Computed values

With r2SCAN, we obtain for orthorhombic MoIrPt₂ (Pmm2) a mean imaginary part of the interband dielectric function from 800 to 2500 nm of 56.

With r2SCAN+rVV10, we obtain for monoclinic AgCu(NH₃)₄(SCN)₃ (C2/m) an E above hull of 93 meV per atom, a cohesive energy (E_coh) of 3.93 eV atom⁻¹ and a crystallographic density D_x of 2.26 g/cm3.

Calculations on monoclinic Mg₈Ir₂In (C2/m) with r2SCAN yield an unscreened Drude ħω_p of 4.32 eV, a minimum unscreened plasma energy over polarizations of 3.74 eV, a lowest-energy plasmon of 10.88 eV, a plasmonic figure of merit −ε′/ε″ at 633 nm of 0.71, a solar absorptivity of the opaque material of 31 % and a T_lum (film thickness 10 nm) of 24 %.

Calculations on monoclinic Sr₂Ru₂As₂N (C2/m) with r2SCAN yield an elastic stiffness C11 of 178 GPa, an elastic stiffness C12 of 62.0 GPa, an elastic stiffness C13 of 40.2 GPa, an elastic stiffness C22 of 144 GPa, an elastic stiffness C23 of 61.9 GPa and an elastic stiffness C33 of 109 GPa.

With r2SCAN, we obtain for AgH2As3O9 (P-1) an effective electron mass at 15° to the [10−1] direction of 0.38 m₀, an electron effective mass at 8° from the b axis of 0.46 m₀ and an electron effective mass at 21° from the normal to the ab plane of 0.49 m₀.

Calculations on K2LaCdF8 (Pmmm) with r2SCAN yield an energy separation between the spin-up and spin-down valence band maxima of 0.00 eV and a spin splitting between the conduction band edges of 5.26 eV.

Calculations on monoclinic Mg₂HfNbN₄ (P2/m) with r2SCAN yield a Hf-5d N(E_F) per eV per Hf atom of 0.22, a Nb-4d N(E_F) per eV per Nb atom of 0.93 and a N-2p N(E_F) per eV per N atom of 0.12.

With HSE06, we obtain for tetragonal K₄NaCuO₂S (P4/mmm) a calculated energy band gap of 2.67 eV.

Calculations on monoclinic Ag₅CuS₃ (C2/m) with r2SCAN yield an Ag-4d N(E_F) per eV per Ag atom of 0.003, a Cu-3d N(E_F) per eV per Cu atom of 0.019 and a S-3p N(E_F) per eV per S atom of 0.014.

Calculations on orthorhombic NiIr₃ (Cmmm) with r2SCAN yield an electronic density of states at the Fermi level N(E_F) of 0.92 per eV per atom.

Calculations on Sc3TiRu4 (R-3m) with r2SCAN yield a scandium 3d occupation number per atom of 1.8, a mean energy of the filled scandium 3d states measured from the Fermi level of -1.91 eV, a titanium 3d occupation number per atom of 2.7, a mean energy of the filled titanium 3d states measured from the Fermi level of -1.97 eV, a ruthenium 4d occupation number per atom of 7.5 and a mean energy of the filled ruthenium 4d states measured from the Fermi level of -1.87 eV.

Calculations on Hf3NiIr2Al3 (P-62m) with r2SCAN yield a modulus of elasticity in shear of 79.6 GPa, an elastic modulus of 208 GPa, a Poisson's ratio of 0.30, a crystallographic density D_x of 11.9 g/cm3, a bulk modulus of 175 GPa and a Ranganathan–Ostoja-Starzewski anisotropy index of 1.2.

Calculations on tetragonal LaNiCuGe₂ (P4/nmm) with r2SCAN yield an average volume per atom of 17.5 Å^3/atom.

Calculations on monoclinic La₄PdIn (C2/c) with r2SCAN yield a spectral width of the hyperbolic regime of 0.00 eV and a mean imaginary part of the interband dielectric function from 800 to 2500 nm of 50.

With r2SCAN+rVV10 shifted to the HSE06 gap, we obtain for rhombohedral Cs₃RbK₄Br₈ (R-3m) a direct optical absorption onset E_onset at 1 μm⁻¹ of 5.56 eV, a calculated offset of the absorption onset above the band gap of 0.03 eV, a direct optical absorption onset E_onset at 10 μm⁻¹ of 6.37 eV, a direct-transition absorption coefficient α(589 nm) of 0.00 per μm and an ideal solar cell efficiency η (thickness L = 0.5 μm, direct absorption) of 0.0 %.

With r2SCAN, we obtain for orthorhombic Ca₂Ni₃B₆ (Cmmm) an elastic stiffness C11 of 298 GPa, an elastic stiffness C12 of 102 GPa, an elastic stiffness C13 of 106 GPa, an elastic stiffness C22 of 365 GPa, an elastic stiffness C23 of 57.9 GPa and an elastic stiffness C33 of 302 GPa.

Calculations on trigonal NiIr₂Ga₃ (P-3m1) with r2SCAN yield a magnitude of m_s(Ni) with SOC of 0.36 μ_B.

With r2SCAN+U, we obtain for triclinic MnTaO₃F (P-1) an elastic stiffness C45 of 0.1 GPa, an elastic stiffness C46 of -0.1 GPa and an elastic stiffness C56 of -2.0 GPa.

With r2SCAN, we obtain for monoclinic RaLa₃Sc₄O₁₁(OH) (Pm) an average volume per atom of 13.2 Å^3/atom.

Calculations on Ba4FeOs2O12 (R-3m) with r2SCAN yield a calculated band gap of the insulating spin channel of 1.77 eV.

With r2SCAN, we obtain for Ba4CaTi5O15 (P4/mmm) a valence-band hole effective mass within the ab plane of 1.9 m₀ and a m_h* (∥ c) of 4.4 m₀.

With r2SCAN, we obtain for monoclinic Pd₂Pt₃Sn₂ (C2/m) an electronic density of states at the Fermi level N(E_F) of 0.41 per eV per atom.

With r2SCAN, we obtain for orthorhombic CrCo₂Ir (Cmcm) a bulk modulus B_0 of 191 GPa.

With r2SCAN, we obtain for Nb2V3Al (P63/mmc) a magnitude of the V quadrupole coupling constant of 4.46 MHz, a highest V NQR frequency of 0.954 MHz, an EFG V_zz (Al) of -0.84 ×10²¹ V/m², a η_Q(Al) of 0.00, a magnitude of the Al quadrupole coupling constant of 2.98 MHz and a highest Al NQR frequency of 0.895 MHz.